Simulation summary

PBE run on HfNbO4 (P-4m2) (remark: doubtful: it includes the strain energy of another functional's geometry) finished: formation enthalpy = -2.84 eV per atom